With HSE, we obtain for an Ag_i center in monoclinic HfO2 (No. 14) (charge +2, spin 1/2, about Ci symmetry, nucleus: O with 1 Ag at 2.07 Å and 3 Hf at 2.13 to 2.23 Å, 2.07 Å from the atom with the most spin, mean of 2 alike) a net p spin on the atom (in its PAW sphere) of 0.135 electrons.

With HSE, we obtain for the O_N-V_B associate in BN (No. 216) (charge -1, spin 1/2, about Cs symmetry, nucleus: N with 3 B at 1.47 to 1.49 Å, 2.74 Å from the atom with the most spin, mean of 2 alike) a net p spin on the atom (in its PAW sphere) of 0.068 electrons.